Computed values

Ge2BiSbTe5 (space group R3m) was studied in rev-vdW-DF2, where its formation energy per atom equals -0.12 eV/atom. Within DFT (PBE), In2Ag3Ge2 (space group C2/m) is found to have a formation energy per atom of 0.12 eV/atom. Within LAK, Zr10AlGaSi6 (space group P-31m) (remark: doubtful: it includes the strain energy of another functional's geometry) is found to have a formation energy per atom of -0.69 eV/atom. Within PBE+D3(BJ), SnWS2Se2 (space group P3m1) is found to have a formation energy per atom of -0.34 eV/atom. Within DFT (r2SCAN), HfZrSe4 (space group Pmmn) is found to have a formation energy per atom of -1.25 eV/atom. Within rev-vdW-DF2, Cu2SnSiO4 (space group Cm) is found to have a formation energy per atom of -0.99 eV/atom. Fe4AlGaO8 (space group F-43m) was studied in DFT (r2SCAN), where its formation energy per atom equals -1.98 eV/atom. Within PET-OMat-S (machine-learned potential), PbSiC2 (space group R3m) is found to have a formation energy per atom of 0.84 eV/atom.